Calculations on triclinic Au1 Cd1 F5 (P-1, no. 2) (fixed CaAuF5 cell) with HSE06 yield a bulk modulus of 15 GPa. Calculations on rhombohedral I5 In4 Tl1 (R-3m, no. 166) with PBEsol0 yield a bulk modulus of 17 GPa. With PBEsol, we obtain for monoclinic Au8 Cd3 (C2/m, no. 12) a bulk modulus of 144 GPa. Calculations on V2MnPd9 (P4/mmm) (on the lattice of Nb2MnPd9) with PET-OMat-S (machine-learned potential) yield a bulk modulus of 128 GPa. With PET-OMat-S (machine-learned potential), we obtain for rhombohedral Cu2 Pt3 Rh2 (R3m, no. 160) a bulk modulus of 206 GPa. Calculations on monoclinic As8 Si1 Sn3 Zn4 (C2, no. 5) with PET-OMAD-S (machine-learned potential) yield a bulk modulus of 59 GPa. With r2SCAN, we obtain for AgPd2Zn (P4/mmm) (started as P4/mmm) a bulk modulus of 145 GPa. Calculations on cubic Ge7 Si1 (P-43m, no. 215) with r2SCAN yield a bulk modulus of 76 GPa. Calculations on tetragonal Al4 Ga1 Ir5 (P4/mmm, no. 123) (fixed Co5GaAl4 cell) with PET-OMat-S (machine-learned potential) yield a bulk modulus of 480 GPa. Calculations on orthorhombic Ba1 Ca3 O4 (Cmmm, no. 65) with MACE-MPA-0 (machine-learned potential) yield a bulk modulus of 88 GPa. With PET-OMat-S (machine-learned potential), we obtain for orthorhombic Fe1 Nb6 W1 (Amm2, no. 38) a bulk modulus of 184 GPa. With PET-OMAD-S (machine-learned potential), we obtain for Au2Ag6Bi (Immm) a bulk modulus of 104 GPa. With PET-OMat-S (machine-learned potential), we obtain for monoclinic Mn5 Si2 (C2/m, no. 12) a bulk modulus of 188 GPa. Calculations on cubic Cr1 Zn12 (Im-3, no. 204) (fixed CrAl12 cell) with PBEsol yield a bulk modulus of 50 GPa. Calculations on Ir2CoCuAl2 (P4mm) with PET-OMat-S (machine-learned potential) yield a bulk modulus of 203 GPa. Calculations on hexagonal Ge1 Hf1 Ru1 (P-6m2, no. 187) with HSE06 yield a bulk modulus of 192 GPa.